DFT results

We ran PBE+U on trigonal AgNiGaF6 in P-31c, no. 163 and found that its formation energy is -2.3 eV/atom.
We ran SevenNet-0 (machine-learned potential) on tetragonal Mn2AuZn in P4/mmm, no. 123 and found that its formation energy is 0.0 eV/atom.
When a sheet of HfPtZr2Te8 is calculated with r2SCAN meta-GGA (remark: doubtful: it includes the strain energy of another functional's geometry), the formation energy is -0.8 eV/atom.
When trigonal NbW3S2Se6 in P3m1, no. 156 is calculated with DFT-LDA (remark: doubtful: it includes the strain energy of another functional's geometry), the formation energy is -0.8 eV/atom.